hcp Er (0001)/orthorhombic Si$_2$CN$_4$ (100) interface; r2SCAN+rVV10 with HSE06 band edges (remark: this method failed a lab check: a barrier's change between two metals on one substrate; 4f levels left out); E$_c$ − E$_F$ at the interface: 2.06 eV; E$_F$ − E$_v$ at the interface: 3.71 eV
Ta5B6 on O-terminated diamond(001); r2SCAN with HSE06 band edges (remark: this method failed its lab check); E$_c$ − E$_F$ at the interface: 4.01 eV; E$_F$ − E$_v$ at the interface: 1.29 eV